ordered W0.75Mo0.25Te2 (P-6m2) / r²SCAN+rVV10 / hole eff. mass (ab plane): 0.64 m₀ / m*h,∥c: 4.6 m₀
Np3NaRb3S8 (R-3m) / r²SCAN+rVV10 / hole eff. mass (ab plane): 7.3 m₀ / m*h,∥c: 16 m₀